Simulation summary

Task: estimate the r²SCAN+rVV10 result for WPd2Se6 (space group C2/m).
Answer: average DOS within approximately ±0.2 eV of the Fermi level 0.620 states/eV per atom

Task: estimate the PBEsol result for LaTeSe2O (space group #129) ((001)-plane biaxial strain: +2.25%, cell clamped out of plane).
Answer: average DOS within approximately ±0.2 eV of the Fermi level 0.180 states/eV per atom and average in-plane normal stress (+ tensile, − compressive) 4.006 GPa

Q: What does LDA give for ZrGe3O8 (space group C2/m)?
A: The formation enthalpy is -2.35 eV per atom.

Q: What does rev-vdW-DF2 give for AgSbSe<sub>2</sub> (space group No. 99)?
A: The calculated density is 6.581 g/cm³, the average distance from each atom to its closest neighbor is 2.646 Å, the lattice parameter along the a axis is 4.043 Å, the c lattice constant is 5.984 Å and the average distance from the Se site to its first coordination shell is 2.761 Å.
Measurements on AgSbSe2 (halite, Fm-3m) find a density of 6.6 g/cm³.

Task: estimate the MACE-MPA-0 (machine-learned potential) result for Sc4RhPt2Pd (space group R-3m).
Answer: G<sub>Hill</sub> 39.76 GPa, polycrystalline Young's modulus (Hill) 107.9 GPa, elastic stiffness constant C<sub>11</sub> 185.9 GPa, elastic stiffness constant C<sub>12</sub> 100.9 GPa, elastic stiffness constant C<sub>13</sub> 91.20 GPa and elastic stiffness constant C<sub>33</sub> 197.9 GPa

Q: What does MACE-MPA-0 (machine-learned potential) give for Zn<sub>5</sub>NiSe<sub>8</sub> (space group No. 216)?
A: The formation enthalpy is -0.29 eV per atom.

Task: estimate the HSE06+BSE result for HfPbO<sub>4</sub> (space group No. 65) (on the lattice of HfSnO4).
Answer: real part of the complex refractive index at 589 nm with excitonic effects 2.219

Task: estimate the HSE06 result for Ir<sub>2</sub>Pt<sub>7</sub> (space group No. 162).
Answer: V/N 14.9 A^3/atom

Task: estimate the vdW-DF2 result for HgTe (space group No. 194) (at 2 GPa).
Answer: average DOS within approximately ±0.2 eV of the Fermi level 0.613 states/eV per atom and mean Fermi velocity ⟨v<sub>F</sub>⟩ 2.981 10⁵ m/s

Q: What does PBEsol+D3 give for Cd<sub>4</sub>OS<sub>3</sub> (space group No. 31) (remark: doubtful: it includes the strain energy of another functional's geometry)?
A: The formation enthalpy is -0.78 eV per atom.

Q: What does HSE06 give for GdAgS<sub>2</sub> (space group No. 166)?
A: The computed bandgap energy is 2.75 eV.

Task: estimate the PET-OMat-S (machine-learned potential) result for Ni2Cu2Sn3 (space group Amm2).
Answer: minimum optical phonon frequency ω<sub>min</sub> at the Γ point (imaginary modes negative) 52.39 cm⁻¹